PET-OMat-S (machine-learned potential) gives trigonal ZrNbCN (P3m1, no. 156) an enthalpy of formation of -1.05 eV atom⁻¹.

hybrid DFT (HSE06) gives the (11-20) surface of Ta4GaGeC2 (P-6m2) (7.9 Å film) a calculated band gap of 0.00 eV.

DFT-PBEsol predicts that monoclinic Al3P2As (P21, no. 4) has a calculated max. energy gap near E_F of 1.691 eV and a calculated ε(lowest unoccupied) − ε(highest occupied) of 1.691 eV.

hybrid DFT (HSE06) predicts that the (11-20) face of rhombohedral InBiSe2 (R3m, no. 160) (8.4 Å slab) has a mean nearest-neighbour distance of 2.753 Å, an extent of the slab's atomic coordinates along the surface normal of 6.567 Å and a minimum distance between any two atoms of 2.661 Å.

DFT-PBEsol gives BaAg2SiS3Se (Cm) a calculated max. energy gap near E_F of 0.698 eV and a calculated ε(lowest unoccupied) − ε(highest occupied) of 0.698 eV.

LAK predicts that the (11-20) surface of Li2S (P63/mmc) (7.8 Å film) has a calculated minimum direct energy gap of 3.749 eV.

DFT (r2SCAN) predicts that tetragonal Mo2RuNi (I4/mmm, no. 139) has a volume per atom of 13.7 Å3/atom.

DFT-PBEsol gives monoclinic Cs2Li2TiTe4 (P2, no. 3) an electron effective mass m* of 1.67 m₀.

optB86b-vdW gives a neutral S-on-Br antisite in a sheet of ZrSHBr (48-atom cell) a net magnetic moment of the simulation cell (spin only) of 1 Bohr magnetons and a largest local magnetic moment (spin contribution) of 0.045 Bohr magnetons.

PET-OMat-S (machine-learned potential) predicts that germanium substituting for aluminum in monoclinic In2AlAs3 (Cm, no. 8) (sublattice concentration 1/5) has a substitution energy of 1.16 eV.

DFT (r2SCAN) gives Pd2Au (C2/c) a minimum distance between any two atoms of 2.771 Å.

hybrid DFT (HSE06) gives the (100) face of monoclinic Fe5Rh (C2/m, no. 12) (17.2 Å slab) a calculated band gap of 0.00 eV.

PBEsol+DMFT predicts that cubic Ta2VFe (Pm-3m, no. 221) has a largest local d moment surviving at long times in the paramagnet of 0.326 Bohr magnetons, a maximum equal-time d-shell moment of 1.846 Bohr magnetons and a mass enhancement m*/m of 1.287.

MEAM (force field) predicts that cubic Co3NiMn4 (Im-3m, no. 229) has an ω_max(Γ) of the simulation cell of 282.0 cm⁻¹ and a NiMn–CoMn mixing energy (Pm-3m endmembers as reference) of 17.72 meV/atom.

DFT (r2SCAN) gives tin substituting for germanium in hexagonal Zr5Ge3 (P63/mcm, no. 193) (sublattice concentration 1/12) a DOS near E_F (about ±0.4 eV) of 0.505 states/eV per atom.

MACE-MPA-0+D3(BJ) (machine-learned potential) gives triclinic ordered Cs0.5Rb0.5BiH (P1, no. 1) (remark: doubtful) a volume per atom of 31.9 Å3/atom.

DFT-PBEsol predicts that the (10-10) face of trigonal K2Pb2Ge2O7 (P-3, no. 147) (15.0 Å slab) has an ionisation energy of 4.81 eV.

PET-OMat-S (machine-learned potential) predicts that Mn3Fe6Si2Ge (Immm) has a volume per atom of 11.1 Å3/atom.

BEEF-vdW gives aluminum substituting for zinc in tetragonal BaSr4Zn (P4/mmm, no. 123) (sublattice concentration 1/4) a DOS near E_F (about ±0.4 eV) of 1.234 states/eV per atom.

DFT-PBEsol predicts that CsHg (P-1) has an enthalpy of formation of -0.22 eV atom⁻¹.

hybrid DFT (HSE06) predicts that tetragonal Ta4FeCo (I422, no. 97) has a calculated band gap of 0.00 eV.

DFT (r2SCAN) predicts that the (110) face of monoclinic V5Pd7 (C2/m, no. 12) (10.3 Å slab) has a DOS near E_F (about ±0.2 eV) of 0.967 states/eV per atom.

PET-OMat-S (machine-learned potential) gives the (100) face of tetragonal YGeS (I4/mmm, no. 139) (5.6 Å slab) a specific surface energy of 0.97 J/m^2.

DFT-PBEsol gives sulfur substituting for fluorine in elpasolite Rb2NaTiF6 (sublattice concentration 1/24) a substitution energy of 2.87 eV.